Calculated properties

Crystal & System & Functional & Remark & C_Q(¹⁷O) [MHz] \\
\hline
non-crystalline InGaZnO$_{4}$ formed by cooling at 3 kelvin per picosecond & O atom (bonded to 1 In and 2 Zn at 1.87 to 2.07 Å), defect-free quenched configuration #1 & r2SCAN with semicore states & such values missed their lab check; a learned potential made the glass & 3.48 \\